First-principles data

Compound; Space group; Case; Functional; Result; experiment
Sc4RhAu2Ga; R-3m; at 3 GPa; vdW-DF3-opt1; mean density of states in a window of roughly ±0.2 eV centred on E_F 0.655 states/eV per atom; -
Y2Ag2In3; C2/m; -; vdW-DF3-opt2; mean density of states in a window of roughly ±0.2 eV centred on E_F 0.484 states/eV per atom; -
V2Pd; Cmcm; -; RPA@r2SCAN; formation energy per atom -0.16 eV atom⁻¹; -
Mg2CdO3; P2/m; -; GGA-PBEsol; formation energy per atom -2.15 eV atom⁻¹; -
β-SnSe; -; +1.5% isotropic strain within the (001) plane; rVV10; calculated band gap 0.40 eV; unstrained SnSe (Pnma): band gap 0.9 eV (indirect)
Ti5Mo4Fe; P4/mmm; -; SevenNet-l3i5 (machine-learned potential); frequency of the lowest Γ-point optical mode (negative values denote imaginary frequencies) 56.97 cm⁻¹; -
BaPdPb3; I4mm; -; PET-OMat-S (machine-learned potential); formation energy per atom -0.46 eV atom⁻¹; -
ScNiC2; Amm2; -; r²SCAN; cell volume per atom 10.6 Å^3/atom; -
Cd3LaZr2; P4/mmm; -; rVV10; formation energy per atom -0.13 eV atom⁻¹; -
Na2HgGeS4; I-42m; -; GGA-PBEsol; "elastic stiffness constant C13 29.35 GPa; elastic stiffness constant C33 62.01 GPa; elastic stiffness constant C44 0.74 GPa; isotropic Poisson ratio (VRH) 0.430"; -
CrGaF6; R-3; -; MN15; calculated band gap 6.98 eV; -
MoSi3C4; Amm2; at 6 GPa; r²SCAN; mean density of states in a window of roughly ±0.2 eV centred on E_F 0.235 states/eV per atom; -
CaLaRh4Ge4; P4/mmm; -; optB86b-vdW+SOC; mean density of states in a window of roughly ±0.2 eV centred on E_F 0.447 states/eV per atom; -
Co3Ni; R-3m; -3% isotropic strain within the (0001) plane; AM05; calculated band gap 0.00 eV; -
HgCdSSe; Cm; -; HSE; mean distance between the cadmium site and the 4 closest atoms 2.604 Å; -
Hg4SrAs2; R-3m; uniaxial strain ε = -1.6% along [11-20]; r²SCAN; "mean density of states in a window of roughly ±0.2 eV centred on E_F 0.289 states/eV per atom; axial stress under uniaxial loading (tensile positive) -0.328 GPa"; -